Calculated properties

Calculations on trigonal GeS2 [P3_221, No. 154] with PBEsol yield a volumetric mass density of 3.365 g/cm³, an average distance from each atom to its closest neighbor of 2.234 Å, a unit cell dimension a of 5.800 Å, a unit-cell parameter c of 6.949 Å and a mean Ge–neighbor distance (4 nearest neighbors) of 2.239 Å. As measured, GeS2 (phase not stated) has a density of 3.09 g/cm³.

Calculations on a sheet of As2Se3 [C2/m] (2 layers) with PBE+D3(BJ) yield an average distance from each atom to its closest neighbor of 2.530 Å, a separation of the outermost nuclei along the surface normal of 12.40 Å and an average spacing between neighboring layers of 6.615 Å.

Calculations on cubic Co3Ag [Pm-3m, No. 221] with LDA (remark: doubtful: it includes the strain energy of another functional's geometry) yield a ΔH_mix from the Fm-3m end members Ag and Co of 359.8 meV per atom.

With PET-OMat-S (machine-learned potential), we obtain for a neutral Al vacancy (4-fold site) in sillimanite (Al2SiO5) [Pnma] (32-atom cell, from the pure elements) a ΔE_f of 12.43 eV.